DFT (r2SCAN) predicts that B36 Nb18 Si1 Ta9 (Imm2, #44) (NM calculation) has a formation energy of -0.69 eV per atom.

HSE06+D3 gives Dy1 O4 W1 (P2/c, #13) a formation energy of -2.80 eV per atom.

r2SCAN+rVV10 gives Al1 F4 Tl1 (P4/mbm, #127) a formation energy of -3.29 eV per atom.

DFT (r2SCAN) gives Au1 Hf2 Pd2 (Cmcm, #63) a formation energy of -0.74 eV per atom.

r2SCAN+rVV10 gives Fe1 P1 Zr1 (Pnma, #62) a formation energy of -1.04 eV per atom.

DFT (r2SCAN) gives In1 Mg8 (I4/mmm, #139) a formation energy of -0.04 eV per atom.

In experiments on Pb2 Y1 (phase not stated), the formation enthalpy is -111.7 kJ/mol (direct isoperibol calorimetry). DFT (r2SCAN) predicts that Pb2 Y1 (P6/mmm, #191) has a formation energy of -0.27 eV per atom.

DFT (r2SCAN) predicts that Cu2HgSiTe2Se2 (C2) has a formation energy of -0.24 eV per atom.

hybrid DFT (HSE06) predicts that Mg2 O8 V3 (P6₃mc, #186) has a formation energy of -2.66 eV per atom.

DFT (r2SCAN) gives Li3Pt3As2 (I213) a formation energy of -0.47 eV per atom.

DFT (r2SCAN) predicts that Fe3 Pd13 (P4/mmm, #123) has a formation energy of -0.13 eV per atom.

DFT (r2SCAN) predicts that H2 N1 Ti8 (P3̄m1, #164) has a formation energy of -0.50 eV per atom.

r2SCANh predicts that Ag16 B1 Ca7 Se16 (Cm, #8) has a formation energy of -0.86 eV per atom.

DFT (r2SCAN) predicts that Zr2GaSb3 (P-4m2) has a formation energy of -0.66 eV per atom.

DFT (r2SCAN) predicts that Al1 In1 Zr1 (I4₁/amd, #141) has a formation energy of -0.47 eV per atom.

DFT (r2SCAN) predicts that Ni4 Si4 Ti3 (Immm, #71) has a formation energy of -0.80 eV per atom.